DFT results

We ran r2SCAN on Zr2CoRhBi2 in Pm and found that its electron effective mass for density of states calculations is 1.7 m_0, its effective density of states in the conduction band at 300 K is 5.5e+19 cm^-3, its energy separation to the next conduction band is 0.13 eV, its hole effective mass mp* is 0.77 m_0, its m*_DOS,h is 1.2 m_0 and its effective DOS Nv (T = 300 K) is 3.3e+19 cm^-3. We ran r2SCAN+rVV10 on Ag1 Cl8 Li2 Os1 in P-1, #2 and found that its electron effective mass for density of states calculations is 8.9 m_0, its effective density of states in the conduction band at 300 K is 6.7e+20 cm^-3, its splitting between the lowest CB and the next like-spin CB is 0.01 eV, its hole effective mass mp* is 2.3 m_0, its m*_DOS,h is 4.6 m_0 and its effective DOS Nv (T = 300 K) is 2.4e+20 cm^-3. When Ag1 Cr1 S4 Zr1 in P2, #3 is calculated with r2SCAN, the electron effective mass for density of states calculations is 1.3 m_0, the effective density of states in the conduction band at 300 K is 3.6e+19 cm^-3, the splitting between the lowest CB and the next like-spin CB is 0.12 eV, the hole effective mass mp* is 0.77 m_0, the m*_DOS,h is 1.3 m_0 and the effective DOS Nv (T = 300 K) is 3.9e+19 cm^-3. We ran r2SCAN+U on Mo1 O4 Zr1 in C2/m, #12 and found that its electron effective mass for density of states calculations is 5.2 m_0, its effective density of states in the conduction band at 300 K is 3e+20 cm^-3, its splitting between the lowest CB and the next like-spin CB is 0.95 eV, its hole effective mass mp* is 2.7 m_0, its m*_DOS,h is 5.2 m_0 and its effective DOS Nv (T = 300 K) is 3e+20 cm^-3. We ran r2SCAN on skutterudite Rh₂Ge₃S₃ and found that its electron effective mass for density of states calculations is 4.3 m_0, its effective density of states in the conduction band at 300 K is 2.2e+20 cm^-3, its energy separation to the next conduction band is 0.03 eV, its hole effective mass mp* is 0.31 m_0, its m*_DOS,h is 0.29 m_0 and its effective DOS Nv (T = 300 K) is 3.9e+18 cm^-3. When Ca6 O8 Ti1 in Fm-3m, #225 is calculated with r2SCAN, the electron effective mass for density of states calculations is 4.5 m_0, the effective density of states in the conduction band at 300 K is 2.4e+20 cm^-3, the energy separation to the next conduction band is 0.00 eV, the hole effective mass mp* is 3.2 m_0, the m*_DOS,h is 6.1 m_0 and the effective DOS Nv (T = 300 K) is 3.8e+20 cm^-3. When Br6 Mn1 Rb2 Sr1 in Fm-3m, #225 is calculated with r2SCAN+U+rVV10, the electron effective mass for density of states calculations is 0.63 m_0, the effective density of states in the conduction band at 300 K is 1.3e+19 cm^-3, the splitting between the lowest CB and the next like-spin CB is 0.02 eV, the hole effective mass mp* is 7.7 m_0, the m*_DOS,h is 12 m_0 and the effective DOS Nv (T = 300 K) is 9.8e+20 cm^-3. When F3 O1 Ta1 in P4₂/mnm, #136 is calculated with r2SCAN+rVV10, the electron effective mass for density of states calculations is 2.1 m_0, the effective density of states in the conduction band at 300 K is 7.6e+19 cm^-3, the energy separation to the next conduction band is 0.00 eV, the hole effective mass mp* is 1.8 m_0, the m*_DOS,h is 16 m_0 and the effective DOS Nv (T = 300 K) is 1.5e+21 cm^-3.